| compound | space group | functional | mean free path of electrons at 300 K [nm] |
|---|---|---|---|
| tantalum metal | #229 | GGA-PBEsol | 3.700 |
| rock-salt LaTe | Fm-3m | GGA-PBEsol | 5.993 |